Simulation summary

bare W(110), N atom (in C6H15NSi; bonded to 2 C and Si, and to W of the surface) of reacted SiH3(NiPr2) (split into C6H16NSi (on W) and H (on W)), coverage 0.88 per nm²
functional: RPBE ΔSCF on r2SCAN+rVV10 geometries
remark: not checked against measurements; other products may be lower
ΔE$_{B}$(N 1s) relative to N bound to 2 C and Si in gaseous SiH$_{3}$(NiPr$_{2}$), after adding the work function Φ of the adsorbate-free surface: -0.30 eV

a-InGaZnO$_{4}$ functionalized with OH at 6.9 groups/nm², N atom (in C11H24N3Zr; bonded to 2 C and Zr, and to Ga of the surface) of reacted ZrCp(NMe2)3 (turned into C11H24N3Zr (with H from the slab, on Ga and O)), surface coverage 0.86 nm⁻²
functional: PBEsol ΔSCF on r2SCAN+rVV10 geometries
remark: not checked against measurements; one small patch, and a learned potential made the glass; the surface is metastable, as it has a lower form; other products may be lower
ΔBE(N 1s) relative to N bound to 2 C and Zr in CpZr(NMe2)3 vapor: 0.67 eV

CoSi$_{2}$(111) (bare, Si-Co-Si termination), N atom (bonded to 2 C and Hf, and to Si of the surface; one of 3 alike) of intact adsorbed Hf(NMe2)4, surface coverage 0.91 nm⁻²
functional: r2SCAN ΔSCF on r2SCAN+rVV10 geometries
remark: not checked against measurements
N 1s core-level shift (CLS) referenced to N with 2 C and one Hf as neighbors in the free Hf(NMe2)4 molecule, with the adsorbate-free substrate's work function added: 1.28 eV
initial-state N 1s binding-energy shift vs. N bound to 2 C and Hf in gas-phase TDMAH, after adding the adsorbate-free substrate's work function: 3.43 eV
final-state (screening) part of the N 1s shift (relative to N bonded to 2 C and Hf in gaseous Hf(NMe2)4, after adding the adsorbate-free surface's work function): -2.15 eV

rhombohedral lanthanum aluminate in R$\bar{3}$c, N$_{O}$ center, charge +3, atom: N with 2 O at 1.46 to 1.51 Å, 1 Al at 1.83 Å and 2 La at 2.41 to 2.66 Å, part of the defect
functional: r2SCAN ΔSCF
remark: such values missed their lab check
N 1s BE shift referenced to the nitrogen-on-oxygen defect with charge -1: 6.80 eV
initial-state component of the N 1s XPS chemical shift, referenced to nitrogen substituting for oxygen in the -1 charge state: 6.11 eV
final-state contribution to the N 1s core-level shift relative to N on the O site in charge state -1: 0.69 eV

AlN (aluminum nitride), O$_{N}$–V$_{N}$, charge 0, atom: N with 4 Al at 1.88 to 1.93 Å, 3.0 Å from the defect
functional: HSE06 ΔSCF on r2SCAN geometries
remark: such values missed their lab check
E$_{B}$(N 1s) − E$_{B}$(N 1s, perfect crystal): 0.00 eV

clean (0001) surface of ruthenium, N atom (bonded to H and 2 C, and to Ru of the surface) of intact adsorbed imidazole, surface coverage 0.99 nm⁻²
functional: r2SCAN ΔSCF on r2SCAN+rVV10 geometries
remark: not checked against measurements
core-level N 1s binding-energy shift (relative to N bonded to H and 2 C in gaseous imidazole, after adding the adsorbate-free surface's work function): -1.51 eV
initial-state part of the N 1s shift (relative to N bonded to H and 2 C in gaseous imidazole, after adding the adsorbate-free surface's work function): 1.67 eV
final-state (screening) part of the N 1s shift (relative to N bonded to H and 2 C in gaseous imidazole, after adding the adsorbate-free surface's work function): -3.18 eV

Si3N4 on Si(001), N atom (bonded to 3 Si at 1.74 to 1.76 Å; 5.9 Å from the defect's centre; 0.8 Å into the amorphous Si3N4 from the interface) at a Si vacancy with added 2 H (charge -1; spin moment 1 μB; 4.3 Å into the Si from the interface) in a stack
functional: r2SCAN ΔSCF on HSE06 geometries
remark: atoms' shifts narrowly missed their lab check; one small model of the interface; the mean of any spin-split line
N 1s binding energy shift with respect to the same atom without the defect: -0.28 eV

dimerized Si(100) (2×1) fully covered by OH/H pairs, one per dimer, with the OH groups in line along one side of the row, N atom (in N2, which has no bond to the surface; bonded to N; one of 2 alike) of reacted N2O (split into N2 (with no bond to the surface) and O (on Si)), surface coverage 0.85 nm⁻²
functional: r2SCAN ΔSCF on r2SCAN+rVV10 geometries
remark: not checked against measurements; other products may be lower; less sure, as electrons probably drifted into a level that the hole pulls down; a charge-transfer final state, so the main line may lie higher
ΔE$_{B}$(N 1s) relative to N-bound N in N$_{2}$O gas: -2.74 eV
final-state part of ΔBE(N 1s) vs. N bonded to N in N$_{2}$O(g): -3.15 eV

(101) surface of α-cristobalite SiO$_{2}$ with a single-silanol density of 4.9 nm⁻², N atom (in C6H16HfN2; bonded to 2 C and Hf; one of 2 alike) of the adsorbed product of the step O-H* + O-Hf(NEtMe)3* → (O)2Hf(NEtMe)2* + HNEtMe (earlier: Hf(NEtMe)4 binds at O-H and loses NEtMe as HNEtMe), surface coverage 0.61 nm⁻²
functional: HSE06 ΔSCF on r2SCAN+rVV10 geometries
remark: not checked against measurements; the product may have lower forms
N 1s binding energy shift vs. N bound to 2 C and Hf in gaseous TEMAH: 0.61 eV

clean (111) surface of rhodium, N atom (in NH2; bonded to 2 H, and to 2 Rh of the surface; one of 2 alike) of the adsorbed product of the step N2H4 → NH2* + NH2* (N2H4 dissociates at its N-N bond), surface coverage 1.01 nm⁻²
functional: RPBE ΔSCF on r2SCAN+rVV10 geometries
remark: not checked against measurements; the product may have lower forms
work-function-corrected N 1s BE shift (adsorbate-free surface Φ added) relative to N bonded to 2 H and N in gas-phase N$_{2}$H$_{4}$: -2.85 eV

layer of SiO$_{2}$ on top of Si$_{3}$N$_{4}$, N atom (bonded to 3 Si at 1.71 to 1.76 Å; 1.8 Å from the defect's centre; 2.2 Å into the amorphous Si3N4 from the interface) at a Si dangling bond (backed by two N and one O) (charge +1; 1.9 Å into the amorphous Si3N4 from the interface) in a stack
functional: PBEsol ΔSCF on HSE06 geometries
remark: atoms' shifts narrowly missed their lab check; one small model of the interface
N 1s binding energy shift with respect to the same atom without the defect: 1.13 eV
initial-state part of the defect-induced N 1s BE shift (same atom, with vs. without the defect): 1.18 eV
core-hole screening contribution to the N 1s shift with respect to the same atom in the absence of the defect: -0.05 eV

bare anatase TiO2(101), N atom (in C2H6N; bonded to 2 C, and to Ti of the surface) of the adsorbed product of the step Hf(NMe2)4 → Hf(NMe2)3* + NMe2*, coverage 0.86 per nm²
functional: HSE06 ΔSCF on r2SCAN+rVV10 geometries
remark: not checked against measurements; the product may have lower forms
N 1s XPS chemical shift vs. N bonded to 2 C and one Hf in gaseous tetrakis(dimethylamido)hafnium: -0.08 eV